At the DFT (PBEsol) level, Ni₆PdCo₂Fe₃ (Pm, #6) shows a cell volume per atom of 11.0 Å³/atom.
At the hybrid DFT (HSE06) level, Ti3VO8 (Immm) (+1.5% biaxial strain in the (100) plane) shows a net magnetic moment μ of 0.08 μB/atom.
According to DFT (PBEsol), Ni₆PtCo (P6̄m2, #187) has a transverse acoustic velocity v_T in polycrystalline form of 2.757 km/s and a Θ_D (elastic) of 413.1 K.
At the PET-OMAD-S (machine-learned potential) level, Hg₂Au₂Mg₃Sb₄ (P3̄m1, #164) (remark: without LO-TO splitting) shows a top zone-centre optical mode of 197 cm^-1.
According to DFT (PBEsol), LaBaNaBr₆ (P3, #143) (+0.5% isotropic strain within the (0001) plane) (remark: doubtful) has an electron band mass of 7.58 m_e.
According to OFR2, ScB₃N₄ (Amm2, #38) (Imm2 ordering) has a cell volume per atom of 8.1 Å³/atom.
According to PBEsol+SOC, UFeAs2 (P4/nmm) (+1% uniaxial strain along [100]) has a density of states within about 0.2 eV of the Fermi energy of 1.457 states/eV per atom, a largest on-site spin moment of 0.153 μ_B and a maximum magnitude of the site-projected orbital moment of 0.210 μ_B.
At the hybrid DFT (HSE06) level, GaNi₅P (P4/mmm, #123) shows a density of states within about 0.2 eV of the Fermi energy of 0.097 states/eV per atom.
According to r2SCAN+D3(BJ)-ATM, C₆H₅I₂N (P2₁2₁2₁, #19) (+1% isotropic strain within the (010) plane) has a harmonic average of the effective mass of holes over crystal directions of 3.889 m_e, a total energy per atom referenced to zero strain of 0.053 meV per atom and an average in-plane stress (tensile positive) of 0.074 GPa.
According to r2SCAN+rVV10, ordered ScZr₀.₅Ti₀.₅Co₂ (P4/mmm, #123) (+3.6% equibiaxial strain in (100), other strain components zero) (remark: doubtful) has a density of states within about 0.2 eV of the Fermi energy of 0.399 states/eV per atom, a spin polarisation in the vicinity of the Fermi level of 60.67 %, a largest on-site spin moment of 1.385 μ_B, a total energy per atom referenced to zero strain of 33.96 meV per atom and an average in-plane stress (tensile positive) of 9.252 GPa.
According to HSE06+D3, C₈H₂Cl₄O₄ (C2/m, #12) (P = 1.5 GPa) has a maximum distance from Cl to its first-shell neighbors of 1.696 Å and a change in cell volume of -12.93 %.
At the DFT (LDA) level, VZr₂N₃ (Immm, #71) shows a computed energy band gap of 0.00 eV.
According to DFT (PBEsol), Zr₄C₂PSe (P6̄m2, #187) has a density of states within about 0.2 eV of the Fermi energy of 0.376 states/eV per atom, a Voigt–Reuss–Hill shear modulus of 119.7 GPa, a Hill-averaged Young's modulus of 292.4 GPa, a C11 of 301.1 GPa, a C12 of 93.41 GPa and a C13 of 114.3 GPa.
At the mBJ level, CH₄N₂Se (Pnma, #62) shows a harmonic average of the effective mass of holes over crystal directions of 1.742 m_e.
At the SCAN level, C15 W₂Hf shows a density of states within about 0.2 eV of the Fermi energy of 0.405 states/eV per atom.
At the PET-OMat-S (machine-learned potential) level, ScPdSn (P-62m) (+1% uniaxial strain along [0001]) shows a total energy per atom referenced to zero strain of 0.495 meV per atom and a uniaxial stress σ (positive in tension) of 0.793 GPa.